First-principles data

When AgCu2PS4 (Pmn2_1) (under uniaxial strain of +2.4% in the [010] direction, other dimensions fixed) is calculated with r2SCANh, the calculated E_gap is 2.2 eV.

When Na4BrCl3 (Pm-3m) is calculated with SOGGA, the formation energy per atom is -1.7 eV per atom.

When the rubidium calcium magnesium fluoride Rb2CaMgF6 (Fm-3m) is calculated with HSE06 (remark: doubtful), the hole effective mass mh* harmonically averaged over directions is 3.458 m0.

When the scandium copper hafnium sulfide ScCuHfS4 (Imma) is calculated with AM05, the calculated E_gap is 0.0 eV.

We ran optB86b-vdW on the La-Pt-Cu-Zn compound La2PtCuZn4 (Amm2) and found that its N(E) within ~0.2 eV of EF is 0.463 states/eV per atom.

When the zirconium copper germanide ZrCu2Ge2 (I4/mmm) is calculated with LDA, the formation energy per atom is -0.4 eV per atom.

When the Na-Rh compound Na2Rh (Fm-3m) is calculated with r2SCAN+SOC, the net magnetization is 0.3 Bohr magnetons per atom.

We ran optB86b-vdW+SOC on the Co-Pd compound CoPd5 (Cmmm) and found that its calculated E_gap is 0.0 eV.

When Rb6Te2SeS (P3) is calculated with HSE06, the formation energy per atom is -1.1 eV per atom.

We ran GGA-PBEsol on Na2SnGeCl6 (R3) (-1.5% [1-100] uniaxial strain) and found that its calculated direct gap Eg,dir is 2.830 eV.

We ran MACE-MPA-0 (machine-learned potential) on Ga2AlAsP4 (Amm2) and found that its formation energy per atom is -0.2 eV per atom.

When the mercury zinc sulfide Hg2Zn3S5 (R3m) is calculated with TM, the calculated E_gap is 0.5 eV.

When the lithium zinc gallium sulfide LiZn2GaS4 (I-42m) (at p = 15 GPa) is calculated with r2SCAN+D4, the average volume per atom is 17 Å³ per atom.

When CsNbOBrCl3 (P1) (in the CsVOBrCl3 lattice) is calculated with DD-r2SCANH, the calculated direct gap Eg,dir is 4.756 eV.

We ran r²SCAN on the barium silver gold antimonide Ba2AgAuSb2 (Pc) (+0.5% [100] uniaxial strain) and found that its lowest ω_opt(Γ) (< 0 if imaginary) is 42.88 cm⁻¹.

When the beryllium zinc selenide Be4ZnSe5 (I-4m2) is calculated with r²SCAN, the lowest ω_opt(Γ) (< 0 if imaginary) is 71.11 cm⁻¹, the average ε∞ is 5.732, the n∞ (orientational average) is 2.394 and the refractive index difference ne − no is 0.013.